Computed values

[r²SCAN+rVV10] Pt₂RhTe₆ in P3̄1m, trigonal: exfoliation energy (E_exf) = 38.1 meV Å⁻², energy of exfoliation = 177 meV atom⁻¹, Fermi-level DOS of the isolated layer = 0.27 per eV per atom, monolayer work function = 5.11 eV, layer thickness d (between outermost atomic centres) = 2.91 Å
[r²SCAN+rVV10] AlCaIrSr in R3m, rhombohedral: exfoliation energy (E_exf) = 41.3 meV Å⁻², energy of exfoliation = 160 meV atom⁻¹, Fermi-level DOS of the isolated layer = 0.55 per eV per atom, vacuum level shift ΔE_vac across the layer = 0.23 eV, layer thickness d (between outermost atomic centres) = 3.90 Å